MoSeTe (R3m), (0001) in-plane biaxial strain of +1.5%
functional: vdW-DF-cx
energy difference ΔE with respect to the unstrained lattice: 5.406 meV per atom
average of the two in-plane principal stresses (tension taken as positive): 2.601 GPa

InGaAl3P5 (indium gallium aluminum phosphide) (Imm2), (001) in-plane biaxial strain of +0.5%
functional: r2SCAN
energy difference ΔE with respect to the unstrained lattice: 0.434 meV per atom
average of the two in-plane principal stresses (tension taken as positive): 0.644 GPa

BaAg2SiS2Te2 (C2), (001) in-plane biaxial strain of +2.4%
functional: SevenNet-l3i5 (machine-learned potential)
energy difference ΔE with respect to the unstrained lattice: 3.336 meV per atom
average of the two in-plane principal stresses (tension taken as positive): 0.763 GPa

SnSi5 (tin silicide) (P3m1), +3% equibiaxial strain in (0001), other strain components zero
functional: r2SCAN
energy difference ΔE with respect to the unstrained lattice: 24.33 meV per atom
average of the two in-plane principal stresses (tension taken as positive): 5.447 GPa

Cd2Sn2AsSb3 (C2), ε_[100] = -1.5%, uniaxial
functional: B3LYP+SOC
energy difference ΔE with respect to the unstrained lattice: 1.173 meV per atom
axial stress under uniaxial loading (tensile positive): -0.716 GPa

SnGe (tin germanide) (Pmna), ε_[010] = +2%, uniaxial
functional: HSE06
energy difference ΔE with respect to the unstrained lattice: 2.917 meV per atom
axial stress under uniaxial loading (tensile positive): 1.665 GPa

La2CrMoO8 (lanthanum chromium molybdenum oxide) (C2), uniaxial strain ∥ [001]: +3%, transverse dimensions constant
functional: r2SCAN
remark: doubtful
energy difference ΔE with respect to the unstrained lattice: 7.230 meV per atom
axial stress under uniaxial loading (tensile positive): 5.541 GPa

Nb-V-Fe compound Nb2V3Fe (R-3m), (0001) in-plane biaxial strain of -1.5%
functional: HSE06
energy difference ΔE with respect to the unstrained lattice: 6.281 meV per atom
average of the two in-plane principal stresses (tension taken as positive): -4.721 GPa